{"formula": "Zr4WZn3", "sg": "P4/mmm, no. 123", "case": "Ag on the Zn site (next to 1 W, 5 Zn and 8 Zr), on 1 of 12 sublattice sites", "xc": "HISS", "mean density of states in a window of roughly ±0.4 eV centred on E_F [states/eV per atom]": 0.560}
{"formula": "Ca3MgO4", "sg": "Pmmm", "xc": "LDA", "calculated widest gap in the density of states around E_F [eV]": 3.810, "calculated highest occupied to lowest unoccupied eigenvalue gap [eV]": 3.810}
{"formula": "BaCuZn2", "sg": "R-3m, no. 166", "case": "(11-20) face, 8.5 Å thick", "xc": "PBEsol", "calculated band gap E_g [eV]": 0.00}
{"formula": "In5Ga3Te2Se6", "sg": "P1", "case": "Cd substituting for In (site 1 of 5), 1 in 10", "xc": "HSE06+D3(BJ)", "calculated widest gap in the density of states around E_F [eV]": 0.933, "calculated highest occupied to lowest unoccupied eigenvalue gap [eV]": 0.000}